anisotropic Eliashberg theory in r2SCAN gives nickeline (nickel monoarsenide) (P6<sub>3</sub>/mmc) a superconducting temperature by anisotropic Eliashberg theory in r2SCAN, with any correction for spin-orbit coupling of 1.4 K.
anisotropic Eliashberg theory in r2SCAN gives Sr<sub>2</sub>N (distrontium nitride) (R-3m) a superconducting temperature by anisotropic Eliashberg theory in r2SCAN, with any correction for spin-orbit coupling of 0.0 K.
anisotropic Eliashberg theory in r2SCAN gives Ti3C2As (P63/mmc) a superconducting temperature by anisotropic Eliashberg theory in r2SCAN, with any correction for spin-orbit coupling of 13.8 K.
anisotropic Eliashberg theory in r2SCAN gives BaNb<sub>7</sub>O<sub>9</sub> (P4/mmm) a superconducting temperature by anisotropic Eliashberg theory in r2SCAN, with any correction for spin-orbit coupling of 0.1 K.
anisotropic Eliashberg theory in r2SCAN gives D019 MgCd3 (P63/mmc) a superconducting temperature by anisotropic Eliashberg theory in r2SCAN, with any correction for spin-orbit coupling of 0.0 K.
anisotropic Eliashberg theory in r2SCAN gives Tc<sub>2</sub>Si (I4/mmm) a superconducting temperature by anisotropic Eliashberg theory in r2SCAN, with any correction for spin-orbit coupling of 1.3 K.
anisotropic Eliashberg theory in r2SCAN predicts that Nd2Zn15Ge2 (R-3m) has a superconducting temperature by anisotropic Eliashberg theory in r2SCAN, with any correction for spin-orbit coupling of 0.3 K.
anisotropic Eliashberg theory in r2SCAN gives NbNiSi (Pnma) (spin-orbit: if heavy) a superconducting temperature by anisotropic Eliashberg theory in r2SCAN, with any correction for spin-orbit coupling of 1.4 K.
anisotropic Eliashberg theory in r2SCAN predicts that TiZn<sub>2</sub>Al (P4/mmm) has a superconducting temperature by anisotropic Eliashberg theory in r2SCAN, with any correction for spin-orbit coupling of 0.0 K.
anisotropic Eliashberg theory in r2SCAN predicts that LiSc<sub>4</sub>Al<sub>3</sub> (Im-3m) (spin-orbit: if heavy) has a superconducting temperature by anisotropic Eliashberg theory in r2SCAN, with any correction for spin-orbit coupling of 0.0 K.
anisotropic Eliashberg theory in r2SCAN predicts that NbV<sub>2</sub>C<sub>2</sub> (R-3m) has a superconducting temperature by anisotropic Eliashberg theory in r2SCAN, with any correction for spin-orbit coupling of 0.7 K.
anisotropic Eliashberg theory in r2SCAN gives Zr2Se (P63/mmc) a superconducting temperature by anisotropic Eliashberg theory in r2SCAN, with any correction for spin-orbit coupling of 0.0 K.